SrZnNiP2O8(001) surface (space group P-1), terminated by Sr over O, from the bulk band edges
functional: DFT-HSE06
ionization potential: 6.06 eV

MoInO4(001) surface (space group P21/c), terminated by O over O and Mo, from the bulk band edges
functional: r2SCAN+U
ionization potential: 6.47 eV

CaMgSnO4 (space group Imma), (001) surface, ending in Sn2O4 over Ca, from the bulk band edges
functional: DFT-r2SCAN
ionization potential: 6.55 eV

half-Heusler BiNiSc(100) surface, terminated by ScBi over Ni, from the bulk band edges
functional: DFT-HSE06
ionization potential: 3.58 eV

Al3GaN4(011) surface (space group Pm), terminated by GaAlN2 over Al2N2, from the bulk band edges
functional: DFT-r2SCAN
ionization potential: 6.17 eV

hexagonal BiNa3(10-11) surface (space group P63/mmc), terminated by Na over 2 Na, from the bulk band edges
functional: r2SCAN+rVV10
ionization potential: 2.91 eV

MgSr2TeO6(20-1) surface (space group C2/m), terminated by a half layer of Mg over SrO2, from the bulk band edges
functional: DFT-r2SCAN
ionization potential: 4.63 eV

V4NiS8(001) surface (space group C2/m), terminated by S over S and 2 V, from the bulk band edges
functional: DFT-r2SCAN
ionization potential: 6.07 eV

C10H13O11Pr(010) surface (space group P-1), terminated by 2 H (out of H3O) over HO (out of H3O) and CH3, from the bulk band edges
functional: DFT-HSE06
remark: 4f levels left out
ionization potential: 6.58 eV

TiLaSbO6(10-12) surface (space group P-31c), terminated by 2 O over 2 O and TiSb, from the bulk band edges
functional: DFT-r2SCAN
ionization potential: 7.56 eV

HgMgTe2(01-18) surface (space group R3m), terminated by HgMgTe2 over HgMgTe2, from the bulk band edges
functional: DFT-HSE06
ionization potential: 5.72 eV

Y2CoCrO6 (space group P21/c), (010) surface, ending in 2 O over Y, from the bulk band edges
functional: r2SCAN+U
ionization potential: 5.62 eV

MgV4O10·4H2O(100) surface (space group P-1), terminated by O over H, from the bulk band edges
functional: r2SCAN+U
ionization potential: 6.62 eV

SnCdAg2Te3S(010) surface (space group Cm), terminated by CdSnTeS over Ag, from the bulk band edges
functional: DFT-HSE06
ionization potential: 5.34 eV

Ge5Si11(010) surface (space group P1), terminated by Ge over Si and Ge, from the bulk band edges
functional: DFT-HSE06
ionization potential: 5.14 eV

Bi2Sr2O5(001) surface (space group P21/m), terminated by Bi over 2 O, from the bulk band edges
functional: DFT-r2SCAN
ionization potential: 4.86 eV